Calculated properties

Calculations on tetragonal YBi2O4I (P4/mmm) with r2SCAN+rVV10 yield a total magnetic moment per atom of 0.0 μB/atom.
With r²SCAN, we obtain for monoclinic Na5PbH (C2/m) a total magnetic moment per atom of 0.0 μB/atom.
Calculations on trigonal TiMnCo3Ge (P3m1) with r²SCAN yield a total magnetic moment per atom of 1.0 μB/atom.
Calculations on Pd2AuTe3Se3 (P31m) with r2SCAN+rVV10 yield a total magnetic moment per atom of 0.0 μB/atom.
With GGA-PBEsol, we obtain for cubic LiCu2Zn (Fm-3m) a total magnetic moment per atom of 0.0 μB/atom.
Calculations on rhombohedral MgGe2As2S2 (R-3m) with r2SCAN+rVV10 yield a total magnetic moment per atom of 0.0 μB/atom.
Calculations on Ge2Sb2Se3S2 (P-3m1) with optB86b-vdW yield a total magnetic moment per atom of 0.0 μB/atom.
Calculations on orthorhombic CsCaAlTe3 (Cmcm) with r2SCAN+rVV10 yield a total magnetic moment per atom of 0.0 μB/atom.
With r2SCAN+rVV10, we obtain for orthorhombic Li2GeO3 (Cmc2_1) a total magnetic moment per atom of 0.0 μB/atom.
With r²SCAN, we obtain for hexagonal Ba3La2Ge3 (P6_3/mcm) a total magnetic moment per atom of 0.0 μB/atom.
With r²SCAN, we obtain for hexagonal TlMo3Se3 (P6_3/m) a total magnetic moment per atom of 0.0 μB/atom.
Calculations on Rb3Cd2Cl7 (I4/mmm) with r2SCAN+rVV10 yield a total magnetic moment per atom of 0.0 μB/atom.
Calculations on Ge2TeSe (P63mc) with r2SCAN+rVV10 yield a total magnetic moment per atom of 0.0 μB/atom.
With r²SCAN, we obtain for orthorhombic WO3 (Ima2) a total magnetic moment per atom of 0.0 μB/atom.
With r2SCAN+rVV10, we obtain for orthorhombic TaNbTe2I2 (Imm2) a total magnetic moment per atom of 0.0 μB/atom.
Calculations on rhombohedral Nb2CBr2 (R-3m) with r2SCAN+rVV10 yield a total magnetic moment per atom of 0.0 μB/atom.